First-principles data

formula & case & functional & remark & result \\
\hline
amorphous oxide with a metal composition of In:Ga:Zn = 2:3:1 & O atom (bonded to 1 In, 2 Ga and 1 Zn; 3.41 Å from the defect) at an O vacancy (charge 0; the missing O was bonded to 1 In, 1 Ga and 2 Zn; nearest metals Ga at 1.3 Å, Zn at 1.8 Å, Zn at 1.9 Å, In at 2.4 Å and In at 3.3 Å) & HSE06 on r2SCAN geometries & such values missed their lab check; a learned potential made the glass; the sign means little, as η is near 1 & nuclear quadrupole coupling constant C_Q of ¹⁷O 2.97 MHz \\
Langmuir–Hinshelwood step Ir(CH2CHCH2)3* + O* → Ir(CH2CHCH2)2* + CH2CH(CH2)O* on the (211) surface of Ir precovered with 7.7 O per nm² & 1.82 nm² of surface per periodic cell & harmonic transition-state theory on RPBE//rev-vdW-DF2 & the barrier may be too low, as DFT didn't follow the whole path; DFT didn't follow the whole path; may be too fast, as any rise to the separated fragments isn't counted & log10 of the site-normalized forward rate constant in s⁻¹ at unit coverages, 200 °C -32.0; log10 of the site-normalized forward rate constant in s⁻¹ at unit coverages, 300 °C -24.1; log10 of the site-normalized forward rate constant in s⁻¹ at unit coverages, 400 °C -18.5 \\